Calculated properties

When TiN (Fm-3m) (in compression along [100], other stresses relaxed) is calculated with DFT (r2SCAN) (remark: past the first instability in r2SCAN), the interatomic distance of the most elongated Ti-N neighbor pair at 26% strain in compression is 2.308 Å, the interatomic distance of the most elongated Ti-N neighbor pair at 28% strain in compression is 2.353 Å and the interatomic distance of the most elongated Ti-N neighbor pair at 30% strain in compression is 2.423 Å.